First-principles data

monoclinic Na₄P₄O₈N₄H₄·2H₂O (#15) | DFT-r2SCAN | density ρ 2.29 g/cm^3 | energy above the lowest-energy combination of other phases 37 meV/atom | cohesive energy E_c 4.34 eV atom⁻¹
hexagonal thulium copper germanide TmCuGe (#186) | DFT-r2SCAN | density ρ 9.43 g/cm^3 | energy above the lowest-energy combination of other phases -62 meV/atom | total DOS at the Fermi energy 0.11 per eV per atom